First-principles data

Compound & Symmetry & Method & Width of hyperbolic range [eV] & Mean interband ε2 from 800 to 2500 nm \\
\hline
Sr$_{2}$Mg$_{2}$Zn$_{15}$ & #166 & r2SCAN & 0.00 & 56 \\
Sr$_{2}$Ag$_{4}$Zn$_{3}$ & #69 & r2SCAN & 0.00 & 40 \\
Sr$_{3}$Mg$_{7}$Pd$_{4}$ & #12 & r2SCAN & 0.00 & 40 \\
CaCuGa$_{5}$ & #123 & r2SCAN & 0.00 & 47 \\